Calculated properties

compound  space group  system  method  remark  energy of substitution [eV]
Rb2Sb2SSe3  P1  bromine substituting for selenium (Br_Se) (site 2 of 3), 1 in 12  DFT (LDA)  doubtful: it includes the strain energy of another functional's geometry  -0.71
In2LaMg6  P4/mmm  cadmium substituting for indium (Cd_In), 1 in 8  rMS-RPBEl  doubtful: it includes the strain energy of another functional's geometry  0.21
MgLa2Zn4In3  C222  Au substituting for In (4-fold site), 1 in 9  DFT-PBEsol  -  -0.06
PtBaGe3  I4mm  iron substituting for platinum (Fe_Pt), 1 in 5  r2SCAN+rVV10  -  2.54
AlCr6P  Pm-3  selenium substituting for phosphorus (Se_P), 1 in 4  MACE-MPA-0 (machine-learned potential)  -  2.58
PtTaSe2Te2  P-3m1  bismuth substituting for selenium (Bi_Se), 1 in 8  r2SCAN+rVV10  -  0.60
Ruddlesden–Popper Sr3Ti2O7  I4/mmm  Ag substituting for Ti, 1 in 8  r2SCAN+D3(BJ)  doubtful: it includes the strain energy of another functional's geometry  11.69
Ta2Mn2O7  C2/m  hafnium substituting for tantalum (Hf_Ta), 1 in 6  DFT-HSE06  not the ground state  0.42
SnO2  -  In substituting for Sn in a sheet, 1 in 12  DFT (LDA)  doubtful: it includes the strain energy of another functional's geometry  2.64
2H ε-gallium monoselenide  -  gold substituting for selenium (Au_Se) (site 2 of 2), 1 in 16  DFT-r2SCAN  doubtful: it includes the strain energy of another functional's geometry  2.59
CuIn2AsSe2  I-4m2  Sb substituting for Se, 1 in 10  DFT-HSE06  -  1.84
scheelite-type BiLiF4  -  oxygen substituting for fluorine (O_F), 1 in 16  r2SCAN+D4  -  3.81
Nb4N5  I4/m  boron substituting for nitrogen (B_N) (4-fold site), 1 in 20  DFT-HSE06  -  2.88
orthorhombic copper germanium selenide  Imm2  chlorine substituting for selenium (Cl_Se) (next to 3 Cu and 1 Ge), 1 in 15  optB88-vdW  doubtful: it includes the strain energy of another functional's geometry  -0.48
In2AgMg9  P4/mmm  mercury substituting for indium (Hg_In), 1 in 8  DFT-r2SCAN  -  -0.08
M-yttrium orthotantalate  C2/c  ruthenium substituting for tantalum (Ru_Ta), 1 in 4  DFT-HSE06  doubtful: it includes the strain energy of another functional's geometry  7.97
Sc3InO6  R-3  Y substituting for Sc (site 1 of 2), 1 in 12  MACE-MPA-0 (machine-learned potential)  -  0.43
RuWO5  Amm2  Se substituting for O (next to 2 Ru and 1 W), 1 in 20  AM05  doubtful: it includes the strain energy of another functional's geometry  3.74
Co4ZrMg  F-43m  tin substituting for magnesium (Sn_Mg), 1 in 4  DFT-PBEsol  -  -0.09
wurtzite gallium monoarsenide  -  indium substituting for gallium (In_Ga), 1 in 18  DFT (LDA)  doubtful: it includes the strain energy of another functional's geometry  0.39
WTiSi3C5  P3m1  N substituting for C (next to 1 Si and 3 Ti), 1 in 20  SevenNet-0 (machine-learned potential)  doubtful: the cell's symmetry or starting geometry may have kept it from a lower structure  -2.79
AgMgBaGe2  I-4m2  indium substituting for germanium (In_Ge), 1 in 18  DFT-r2SCAN  -  0.31
TlCsBr2  R-3m  tellurium substituting for bromine (Te_Br), 1 in 14  DFT-PBEsol  -  2.82
MnTa3  Pm-3n  tungsten substituting for tantalum (W_Ta), 1 in 24  PET-OMAD-S (machine-learned potential)  -  0.05